Crystal & Space group & System & Functional & Remark & Result \\
\hline
Al$_{4}$TeSe$_{2}$S & - & nanosheet & DFT (LDA) & doubtful & IP 5.72 eV \\
GeSi2C2 & R3m & +0.8% biaxial strain in the (0001) plane & DFT-PBEsol & - & out-of-plane strain normal to (0001) -0.414 % \\
Mg$_{2}$Hg$_{3}$S$_{4}$Se & R3m, No. 160 & - & DFT-PBEsol & - & electron effective mass m* 0.07 m_0 \\
RuHfPb$_{2}$O$_{6}$ & #123 & - & DFT-PBEsol & - & average DOS within approximately ±0.2 eV of the Fermi level 0.476 states/eV per atom \\
Rb3LiGe4 & Pnma & - & DFT-HSE06 & - & theoretical lowest direct bandgap 1.644 eV \\
barium lead arsenide (Ba$_{2}$PbAs$_{2}$) & Cmc2$_{1}$, No. 36 & - & r²SCAN+D3(BJ) & - & theoretical lowest direct bandgap 0.716 eV \\
WTiO4 & Cmmm & +0.75% biaxial strain in the (001) plane & revPBE & - & cell volume per atom 11.3 Å³ per atom \\
Mo$_{2}$GaC MAX phase & - & -1.2% biaxial strain parallel to (11-20) & PET-OMat-S (machine-learned potential) & - & strain-induced change in total energy 3.889 meV/atom; half-trace of the in-plane stress tensor (compression negative) -3.944 GPa \\
Fe$_{2}$CoPd intermetallic & P4/mmm, No. 123 & - & DFT-PBEsol & doubtful & average DOS within approximately ±0.2 eV of the Fermi level 0.971 states/eV per atom; electron spin polarization in an energy window around E$_{F}$ -64.59 % \\
wurtzite SiGe & P6$_{3}$mc, No. 186 & - & DFT-PBE & - & theoretical lowest direct bandgap 0.366 eV \\
Ge$_{4}$SSe$_{3}$ & Pmmm, No. 47 & - & PET-MAD-S 1.6 (machine-learned potential) & - & E$_{form}$ -0.14 eV/atom \\
Ga2AlSb3 & I-4m2 & -1% biaxial strain in the (001) plane & MACE-MPA-0 (machine-learned potential) & - & cell volume per atom 29.5 Å³ per atom \\